First-principles data

At the HSE06 hybrid DFT level, Pd_Cu in 3R-AlCuO₂ (1/16 substitution) shows a lattice constant a of 2.854 Å, a lattice constant c of 17.00 Å, a mean distance from the doped site to its 2 nearest neighbours of 1.993 Å and a change in volume per atom of 0.362 %.

At the r2SCAN meta-GGA level, BiIn (space group P4₂/mnm, No. 136) shows a lattice constant a of 8.256 Å, a lattice constant c of 4.787 Å, a density of 6.591 g/cm³, a mean distance to the nearest neighbour of 2.914 Å and a mean distance from Bi to its 4 nearest neighbours of 2.933 Å.

According to r2SCAN meta-GGA, I_Te in Sb₃Te₂ (space group R3̄m, No. 166) (1/26 substitution) has a lattice constant a of 4.239 Å, a lattice constant c of 31.35 Å, a mean distance from the doped site to its 6 nearest neighbours of 3.430 Å and a change in volume per atom of 1.000 %.

According to r2SCAN meta-GGA, Ge_Al in Al₃Ca₂Pd (space group R3̄m, No. 166) (1/12 substitution) has a lattice constant a of 5.544 Å, a lattice constant c of 13.49 Å, a mean distance from the doped site to its 6 nearest neighbours of 2.833 Å and a change in volume per atom of -0.404 %.

According to DFT (PBEsol), Fe_Ni (next to 4 Ir and 8 Ni) in CuIrNi₆ (space group P4/mmm, No. 123) (1/24 substitution) has a lattice constant a of 3.545 Å, a lattice constant c of 7.005 Å, a mean distance from the doped site to its 12 nearest neighbours of 2.511 Å and a change in volume per atom of 0.333 %.

At the HSE06 hybrid DFT level, Te_S in CsS₂Yb (space group R3̄m, No. 166) (1/14 substitution) shows a lattice constant a of 4.045 Å, a lattice constant c of 24.24 Å, a mean distance from the doped site to its 3 nearest neighbours of 3.014 Å and a change in volume per atom of 2.585 %.

At the r2SCAN meta-GGA level, Bi substituting for Te (site 3 of 5) in Pb4Sn2STe5 (space group P3m1) (1 in 20) shows a lattice constant a of 4.509 Å, a lattice constant c of 22.17 Å, a mean distance from the doped site to its 6 nearest neighbours of 3.191 Å and a change in volume per atom of -1.193 %.

According to DFT (PBEsol), Ga substituting for Sn in CuSn2 (space group Fm-3m) (1 in 16) has a lattice constant a of 6.359 Å, a mean distance from the doped site to its 4 nearest neighbours of 2.695 Å and a change in volume per atom of -1.725 %.

According to r2SCAN meta-GGA, PdSn₃Sr₂ (space group Fmmm, No. 69) has a lattice constant a of 9.407 Å, a lattice constant b of 9.413 Å and a lattice constant c of 16.29 Å.

At the r2SCAN meta-GGA level, S_O (2-fold site) in pyrochlore Ge₂In₂O₇ (1/28 substitution) shows a lattice constant a of 9.853 Å, a mean distance from the doped site to its 2 nearest neighbours of 2.241 Å and a change in volume per atom of 3.461 %.

According to r2SCAN meta-GGA, Ba4Se2IBr (space group P2/m) has a lattice constant a of 8.172 Å, a lattice constant b of 4.710 Å and a lattice constant c of 8.345 Å.

According to DFT (PBEsol), Na_In in rock-salt AsIn (space group Fm3̄m, No. 225) (1/16 substitution) has a lattice constant a of 5.662 Å, a mean distance from the doped site to its 6 nearest neighbours of 2.985 Å and a change in volume per atom of 0.303 %.

At the r2SCAN meta-GGA level, Co substituting for Fe in LaCrFeP2 (space group I-4m2) (1 in 5) (remark: doubtful) shows a lattice constant a of 3.766 Å, a lattice constant c of 11.95 Å, a mean distance from the doped site to its 4 nearest neighbours of 2.243 Å and a change in volume per atom of 0.104 %.

According to r2SCAN meta-GGA, Zn substituting for Ge in Cu2GeTe3 (space group Cm) (1 in 5) has a lattice constant a of 7.320 Å, a lattice constant b of 12.67 Å, a lattice constant c of 4.207 Å, a mean distance from the doped site to its 4 nearest neighbours of 2.637 Å and a change in volume per atom of -0.867 %.

At the r2SCAN+D3(BJ) level, In_Sn (site 2 of 2) in S₁₀Sn₄Ti (space group P3̄m1, No. 164) (1/16 substitution) shows a lattice constant a of 3.617 Å, a lattice constant c of 29.50 Å, a mean distance from the doped site to its 6 nearest neighbours of 2.601 Å and a change in volume per atom of -0.006 %.

At the HSE06 hybrid DFT level, AgInMg₂Se₄ (space group I4̄2m, No. 121) shows a lattice constant a of 6.074 Å, a lattice constant c of 11.80 Å, a density of 4.480 g/cm³, a mean distance to the nearest neighbour of 2.592 Å and a mean distance from Mg to its 4 nearest neighbours of 2.578 Å.

At the DFT (PBEsol) level, Co₂GeRuSi₂ (space group P4mm, No. 99) shows a lattice constant a of 2.865 Å, a lattice constant c of 8.456 Å, a density of 8.319 g/cm³, a mean distance to the nearest neighbour of 2.435 Å and a mean distance from Ge to its 14 nearest neighbours of 2.699 Å.

According to r2SCAN meta-GGA, Pb_In (next to 2 P and 2 Te) in AgIn₃P₂Te₂ (space group P4̄m2, No. 115) (1/12 substitution) has a lattice constant a of 4.347 Å, a lattice constant c of 12.72 Å, a mean distance from the doped site to its 4 nearest neighbours of 2.862 Å and a change in volume per atom of 1.332 %.

At the HSE06 hybrid DFT level, CaO₈P₂Ti (space group C2/m, No. 12) shows a lattice constant a of 8.043 Å, a lattice constant b of 5.218 Å and a lattice constant c of 7.054 Å.

According to DFT (PBEsol), a vanadium atom occupying a Ti lattice site in Al₅CuTi (space group R3m, No. 160) (1/4 substitution) has a lattice constant a of 2.798 Å, a lattice constant c of 47.38 Å, a mean distance from the doped site to its 12 nearest neighbours of 2.749 Å and a change in volume per atom of -0.991 %.

According to r2SCAN meta-GGA, YRh4B4 (space group P42/nmc) has a lattice constant a of 5.309 Å and a lattice constant c of 7.415 Å. Measurements on it find a = 5.31, c = 7.402 Å (single crystal, 293 K, single-crystal X-ray diffraction).

At the DFT (PBEsol) level, a thin film exposing the (010) face of Ag₂Se₃Sn (around 13 Å thick, {110} surface in the parent cubic setting) shows a lattice constant a of 4.267 Å, a lattice constant b of 6.019 Å, a mean distance to the nearest neighbour of 2.533 Å and a height between the outermost atoms of 10.72 Å.

According to HSE06 hybrid DFT, Al₃As₅In₂ (space group Cm, No. 8) has a lattice constant a of 13.70 Å, a lattice constant b of 4.134 Å, a lattice constant c of 10.13 Å, a density of 4.556 g/cm³, a mean distance to the nearest neighbour of 2.494 Å and a β of the conventional cell of 119.4 °.

At the r2SCAN meta-GGA level, Cd₃SSeTe (space group Imm2, No. 44) shows a lattice constant a of 4.395 Å, a lattice constant b of 4.396 Å, a lattice constant c of 18.42 Å, a density of 5.373 g/cm³, a mean distance to the nearest neighbour of 2.647 Å and a mean distance from Cd to its 4 nearest neighbours of 2.684 Å.